Formula	Space group	Method	Remark	Formation energy [eV per atom]
V2SnPtS8	P3m1	rVV10	-	-0.67
BrCl3KPdRb	Pm, monoclinic	vdW-DF2	-	-1.59
Nb2O8TiV	Immm, orthorhombic	SCAN	doubtful: it includes the strain energy of another functional's geometry	-2.90
YScPt4Zn6	Immm	r²SCAN+SOC	doubtful: it includes the strain energy of another functional's geometry	-0.74
Mg2PtZn	Fm-3m, cubic	WC	-	-0.50
Al2Pd	Fm-3m, cubic	optPBE-vdW	-	-0.63
AlCo2Rh	P4/mmm, tetragonal	GGA-PBEsol	-	-0.27
C4TiW3	Cmm2, orthorhombic	PET-MAD-S 1.6 (machine-learned potential)	-	-0.33
AlB6Zr2	R-3m, rhombohedral	DFT-LDA	-	-0.69
NbPt2	Immm, orthorhombic	GGA-PBEsol	-	-0.74
InLaSe2	R3m, rhombohedral	rVV10	-	-1.35
As2Cd2CsK	P-3m1, trigonal	GGA-PBEsol	-	-0.38
Cl6KMgSb	P312, trigonal	PBEsol+D3	-	-1.59
BIn2LaRu2	P4/mmm, tetragonal	r²SCAN	-	-0.45
AgCd2GaSe4	I-42m, tetragonal	DFT-LDA	-	-0.47
BaCaZn2Ge2	Imm2	GGA-PBEsol	-	-0.50
AgAlCu	Cc, monoclinic	r²SCAN	-	-0.07
CuPSe	Pnma, orthorhombic	r²SCAN	-	-0.19
Ge4MoV	C2/m, monoclinic	DFT-LDA	doubtful: it includes the strain energy of another functional's geometry	-0.23
ClLi6O5P	F-43m, cubic	SevenNet-l3i5 (machine-learned potential)	-	-2.18
BaRuAs2	R-3m	SevenNet-0 (machine-learned potential)	doubtful: it relaxed to a cell whose proportions differ from the given one's by over 8%	-0.64
Rb3Sc3Se5Te	Cm, monoclinic	r²SCAN+D3(BJ)-ATM	-	-1.81
AlAsLaP	R3m, rhombohedral	GGA-PBEsol	-	-0.62
Na2AgPO4	I-42m	PBEsol+D3(BJ)	doubtful: it includes the strain energy of another functional's geometry	-1.83
InN4Sc2Y	Cm, monoclinic	GGA-PBEsol	-	-1.44
Cu2Zn3O5	R3m	MS-B86bl	doubtful: it includes the strain energy of another functional's geometry	-0.83
Au2CdS4Sn	I-42m, tetragonal	GGA-PBEsol	-	-0.22
Au2InSnSr	Imm2, orthorhombic	r²SCAN+rVV10	-	-0.51
Mg2Zn2HfSnO8	C2/m	DFT-LDA	doubtful: it includes the strain energy of another functional's geometry	-2.64
Mo2Ru3Al	P4/mmm	GGA-PBEsol	-	-0.18
CuIn2LiTe4	I-42m, tetragonal	HSE	-	-0.59
HfMg2Ta	P4/mmm, tetragonal	r²SCAN	-	0.32